## RhNiSb2Te2 (P21, no. 4)
r2SCAN results
net spin moment: 0.0 μ_B/atom

## Ba4Pd11Cd2 (R-3m)
r2SCAN results
net spin moment: 0.0 μ_B/atom